DFT results

amorphous InGaZnO4, O atom (bonded to 1 In, 1 Ga and 2 Zn; 2.74 Å from the defect) at an O vacancy (charge +2; the missing O was bonded to 1 In and 3 Zn; nearest metals Zn at 2.0 Å, Zn at 2.1 Å, In at 2.3 Å, Zn at 2.6 Å and In at 3.2 Å) by r²SCAN (remark: not checked against measurements; a learned potential made the glass; without the cell's charged background, about 0.2 eV higher per unit of positive charge; with the core hole its sign may differ) -> O 1s binding energy shift in the initial-state approximation, relative to the O mean in the pristine film -0.10 eV, initial-state O 1s core-level shift (CLS) from the same atom's binding energy in the pristine structure -0.05 eV